Computed values

Crystal; Case; Theory; Remark; Result
an isolated pair of neutral Ag and Te atoms; lowest electronic state found, relative to the separate atoms; scalar-relativistic r2SCAN; not checked against measurements; "V(r = 0.35 Å) 9130.7 eV; V(r = 0.4 Å) 6332.0 eV; V(r = 0.45 Å) 4594.4 eV; V(r = 0.5 Å) 3419.8 eV; V(r = 0.6 Å) 1944.4 eV; V(r = 0.7 Å) 1123.6 eV"
pair of neutral V and Tc atoms in vacuum; lowest state found, E(AB) − E(A) − E(B); scalar-relativistic Hartree-Fock; not checked against measurements; "V(r = 1.2 Å) 37.09 eV; V(r = 1.3 Å) 22.96 eV; V(r = 1.4 Å) 14.92 eV; V(r = 1.5 Å) 10.07 eV; V(r = 1.6 Å) 6.989 eV"
pair of neutral Br and Hf atoms in vacuum; lowest state found, E(AB) − E(A) − E(B); scalar-relativistic LDA; not checked against measurements; "V(r = 0.35 Å) 8620.2 eV; V(r = 0.4 Å) 5859.8 eV; V(r = 0.45 Å) 4122.5 eV; V(r = 0.5 Å) 2964.9 eV; V(r = 0.6 Å) 1556.1 eV; V(r = 0.7 Å) 861.1 eV"
pair of neutral H and Ge atoms in vacuum; lowest state found, E(AB) − E(A) − E(B); scalar-relativistic r2SCAN; not checked against measurements; "V(r = 0.05 Å) 6268.4 eV; V(r = 0.07 Å) 3936.2 eV; V(r = 0.1 Å) 2314.4 eV; V(r = 0.125 Å) 1621.0 eV; V(r = 0.15 Å) 1187.0 eV; V(r = 0.2 Å) 685.2 eV"
pair of neutral Ge and Ba atoms in vacuum; lowest state found, E(AB) − E(A) − E(B); scalar-relativistic Hartree-Fock; not checked against measurements; "V(r = 1.3 Å) 67.13 eV; V(r = 1.4 Å) 46.60 eV; V(r = 1.5 Å) 32.34 eV; V(r = 1.6 Å) 22.45 eV; V(r = 1.8 Å) 10.89 eV; V(r = 2 Å) 5.360 eV"
an isolated pair of neutral Ar and La atoms; lowest electronic state found, relative to the separate atoms; scalar-relativistic CCSD(T); not checked against measurements; "V(r = 1.5 Å) 31.09 eV; V(r = 1.6 Å) 22.30 eV; V(r = 1.8 Å) 11.46 eV; V(r = 2 Å) 5.816 eV; V(r = 2.4 Å) 1.469 eV; V(r = 2.6 Å) 0.721 eV"
pair of neutral As and Xe atoms in vacuum; lowest state found, E(AB) − E(A) − E(B); scalar-relativistic PBE0; not checked against measurements; "V(r = 1.3 Å) 68.21 eV; V(r = 1.4 Å) 47.38 eV; V(r = 1.5 Å) 32.87 eV; V(r = 1.6 Å) 22.76 eV; V(r = 1.8 Å) 10.92 eV; V(r = 2 Å) 5.367 eV"
an isolated pair of neutral H and Al atoms; lowest electronic state found, relative to the separate atoms; scalar-relativistic MP2; not checked against measurements; "V(r = 0.6 Å) 33.16 eV; V(r = 0.7 Å) 20.84 eV; V(r = 0.8 Å) 12.46 eV; V(r = 0.9 Å) 6.805 eV; V(r = 1 Å) 3.044 eV; V(r = 1.1 Å) 0.577 eV"
pair of neutral Sr and Xe atoms in vacuum; lowest state found, E(AB) − E(A) − E(B); scalar-relativistic CCSD(T); not checked against measurements; "V(r = 2.6 Å) 1.967 eV; V(r = 2.8 Å) 1.137 eV; V(r = 3 Å) 0.688 eV; V(r = 3.25 Å) 0.392 eV; V(r = 3.5 Å) 0.233 eV; V(r = 3.75 Å) 0.137 eV"
pair of neutral F and I atoms in vacuum; lowest state found, E(AB) − E(A) − E(B); scalar-relativistic MP2; not checked against measurements; "V(r = 0.2 Å) 8667.4 eV; V(r = 0.25 Å) 5338.2 eV; V(r = 0.3 Å) 3526.6 eV; V(r = 0.35 Å) 2458.6 eV; V(r = 0.4 Å) 1761.9 eV; V(r = 0.45 Å) 1276.0 eV"
pair of neutral B and Hg atoms in vacuum; lowest state found, E(AB) − E(A) − E(B); scalar-relativistic ωB97M-V; not checked against measurements; "V(r = 1.8 Å) 0.982 eV; V(r = 2 Å) 0.140 eV; V(r = 2.2 Å) -0.142 eV"
an isolated pair of neutral Se and Zr atoms; lowest electronic state found, relative to the separate atoms; scalar-relativistic LDA; not checked against measurements; "V(r = 1.3 Å) 45.14 eV; V(r = 1.4 Å) 28.53 eV; V(r = 1.5 Å) 16.52 eV; V(r = 1.6 Å) 8.126 eV; V(r = 1.8 Å) -1.259 eV; V(r = 2 Å) -5.137 eV"
pair of neutral K and Sr atoms in vacuum; lowest state found, E(AB) − E(A) − E(B); scalar-relativistic Hartree-Fock; not checked against measurements; "V(r = 3.25 Å) 0.887 eV; V(r = 3.5 Å) 0.527 eV; V(r = 3.75 Å) 0.286 eV; V(r = 4 Å) 0.136 eV"
pair of neutral Tc and La atoms in vacuum; lowest state found, E(AB) − E(A) − E(B); scalar-relativistic LDA; not checked against measurements; "V(r = 0.8 Å) 638.0 eV; V(r = 0.9 Å) 399.3 eV; V(r = 1 Å) 247.2 eV; V(r = 1.1 Å) 150.7 eV; V(r = 1.2 Å) 90.14 eV; V(r = 1.3 Å) 52.35 eV"
pair of neutral Ti and Ga atoms in vacuum; lowest state found, E(AB) − E(A) − E(B); scalar-relativistic LDA; not checked against measurements; "V(r = 2 Å) -1.119 eV; V(r = 2.2 Å) -2.120 eV"
pair of neutral Y and Cd atoms in vacuum; lowest state found, E(AB) − E(A) − E(B); scalar-relativistic PBE0; not checked against measurements; "V(r = 1.3 Å) 62.36 eV; V(r = 1.4 Å) 42.81 eV; V(r = 1.5 Å) 29.78 eV; V(r = 1.6 Å) 20.81 eV; V(r = 1.8 Å) 10.37 eV; V(r = 2 Å) 5.173 eV"
an isolated pair of neutral C and Nb atoms; lowest electronic state found, relative to the separate atoms; scalar-relativistic MP2; not checked against measurements; "V(r = 0.125 Å) 11346.4 eV; V(r = 0.15 Å) 8191.3 eV; V(r = 0.2 Å) 4795.0 eV; V(r = 0.25 Å) 3107.2 eV; V(r = 0.3 Å) 2068.8 eV; V(r = 0.35 Å) 1412.4 eV"
an isolated pair of neutral Si and Sr atoms; lowest electronic state found, relative to the separate atoms; scalar-relativistic r2SCAN; not checked against measurements; "V(r = 0.2 Å) 9966.0 eV; V(r = 0.25 Å) 6152.9 eV; V(r = 0.3 Å) 4004.9 eV; V(r = 0.35 Å) 2746.6 eV; V(r = 0.4 Å) 1972.9 eV; V(r = 0.45 Å) 1462.8 eV"
an isolated pair of neutral Mg and S atoms; lowest electronic state found, relative to the separate atoms; scalar-relativistic Hartree-Fock; not checked against measurements; "V(r = 0.9 Å) 75.27 eV; V(r = 1 Å) 51.78 eV; V(r = 1.1 Å) 36.52 eV; V(r = 1.2 Å) 25.86 eV; V(r = 1.3 Å) 17.96 eV; V(r = 1.4 Å) 12.04 eV"
pair of neutral Cr and Sn atoms in vacuum; lowest state found, E(AB) − E(A) − E(B); scalar-relativistic LDA; not checked against measurements; "V(r = 0.7 Å) 598.1 eV; V(r = 0.8 Å) 364.6 eV; V(r = 0.9 Å) 235.1 eV; V(r = 1 Å) 155.5 eV; V(r = 1.1 Å) 102.3 eV; V(r = 1.2 Å) 67.20 eV"
an isolated pair of neutral W and Pt atoms; lowest electronic state found, relative to the separate atoms; scalar-relativistic ωB97M-V; not checked against measurements; V(r = 1 Å) 297.1 eV
pair of neutral Mg and Re atoms in vacuum; lowest state found, E(AB) − E(A) − E(B); scalar-relativistic PBE0; "not checked against measurements; lacks spin-orbit coupling, which matters here"; "V(r = 1.5 Å) 14.76 eV; V(r = 1.6 Å) 10.18 eV; V(r = 1.8 Å) 4.937 eV; V(r = 2 Å) 2.475 eV; V(r = 2.2 Å) 0.952 eV; V(r = 2.4 Å) 0.285 eV"
pair of neutral Ga and Ge atoms in vacuum; lowest state found, E(AB) − E(A) − E(B); scalar-relativistic LDA; not checked against measurements; "V(r = 2 Å) -1.873 eV; V(r = 2.2 Å) -2.757 eV"
pair of neutral Sb and Tl atoms in vacuum; lowest state found, E(AB) − E(A) − E(B); scalar-relativistic PBE0; not checked against measurements; "V(r = 0.9 Å) 559.7 eV; V(r = 1 Å) 356.0 eV; V(r = 1.1 Å) 226.9 eV"
pair of neutral Cu and Re atoms in vacuum; lowest state found, E(AB) − E(A) − E(B); scalar-relativistic Hartree-Fock; "not checked against measurements; lacks spin-orbit coupling, which matters here"; "V(r = 1 Å) 152.2 eV; V(r = 1.1 Å) 95.39 eV; V(r = 1.2 Å) 61.43 eV; V(r = 1.3 Å) 40.40 eV; V(r = 1.4 Å) 27.39 eV; V(r = 1.5 Å) 18.28 eV"
pair of neutral Mo and Ta atoms in vacuum; lowest state found, E(AB) − E(A) − E(B); scalar-relativistic Hartree-Fock; not checked against measurements; "V(r = 0.35 Å) 10268.7 eV; V(r = 0.4 Å) 7036.6 eV; V(r = 0.45 Å) 4926.8 eV; V(r = 0.5 Å) 3462.5 eV; V(r = 0.6 Å) 1821.5 eV; V(r = 0.7 Å) 1036.4 eV"
pair of neutral Sr and Bi atoms in vacuum; lowest state found, E(AB) − E(A) − E(B); scalar-relativistic MP2; not checked against measurements; "V(r = 0.45 Å) 5179.2 eV; V(r = 0.5 Å) 3709.0 eV; V(r = 0.6 Å) 2048.7 eV; V(r = 0.7 Å) 1214.4 eV; V(r = 0.8 Å) 740.2 eV; V(r = 0.9 Å) 461.6 eV"
an isolated pair of neutral As and Sr atoms; lowest electronic state found, relative to the separate atoms; scalar-relativistic r2SCAN; not checked against measurements; "V(r = 2.2 Å) -0.120 eV; V(r = 2.4 Å) -0.919 eV"
pair of neutral Ar and Fe atoms in vacuum; lowest state found, E(AB) − E(A) − E(B); scalar-relativistic PBE0; not checked against measurements; V(r = 3 Å) 0.161 eV
an isolated pair of neutral Ti and Ta atoms; lowest electronic state found, relative to the separate atoms; scalar-relativistic LDA; "not checked against measurements; lacks spin-orbit coupling, which matters here"; "V(r = 1 Å) 122.8 eV; V(r = 1.1 Å) 73.12 eV; V(r = 1.2 Å) 42.30 eV; V(r = 1.3 Å) 22.99 eV; V(r = 1.4 Å) 11.04 eV; V(r = 1.5 Å) 3.884 eV"
pair of neutral C and Os atoms in vacuum; lowest state found, E(AB) − E(A) − E(B); scalar-relativistic LDA; not checked against measurements; "V(r = 0.5 Å) 687.0 eV; V(r = 0.6 Å) 378.3 eV; V(r = 0.7 Å) 213.2 eV"
pair of neutral Br and Os atoms in vacuum; lowest state found, E(AB) − E(A) − E(B); scalar-relativistic ωB97M-V; "not checked against measurements; lacks spin-orbit coupling, which matters here"; "V(r = 1.8 Å) 2.008 eV; V(r = 2 Å) -1.577 eV; V(r = 2.2 Å) -2.648 eV"